## SiO2 [Ima2], (100) in-plane biaxial strain of +0.75%
DFT-r2SCAN results
m_e*: 0.61 m_e
measured: SiO2 (amorphous): electron mass 0.5 m_e (film, tunnelling effective mass, thermally grown thin oxide, Fowler-Nordheim tunnelling)

## B3P2As [I-4m2], -0.5% strain applied along the [100] axis
DFT (LDA) results
remark: doubtful
m_e*: 0.33 m_e

## SnCsCl3 [Pm-3m], lattice parameters set to CsGeCl3 values
RPBE results
m_e*: 0.13 m_e

## SnGe3HfSiN8 [Pm], +1.5% strain along the [100] axis, no transverse cell relaxation
DFT-PBE results
m_e*: 0.27 m_e